Q: What does r2SCAN meta-GGA give for Y4RhSeS2 (space group No. 10)?
A: The mean Bader basin volume (Y) is 15.5 Å³, the mean Bader basin volume (Rh) is 32.1 Å³, the mean Bader basin volume (Se) is 30.8 Å³ and the mean Bader basin volume (S) is 28.3 Å³.

Task: estimate the r2SCAN meta-GGA result for La2NiCu5 (space group Cmcm).
Answer: mean Bader basin volume (La) 21.6 Å³, mean Bader basin volume (Ni) 20.1 Å³ and mean Bader basin volume (Cu) 15.9 Å³

Task: estimate the r2SCAN meta-GGA result for Co2ZrIn (space group No. 225).
Answer: interband ε2 (3 eV) 16 and interband ε2 (5 eV) 9.2

Task: estimate the r2SCAN meta-GGA result for Sc6GeAs2Te3 (space group C2/m).
Answer: states at the Fermi level per eV per atom of its element (Te 5p) 0.069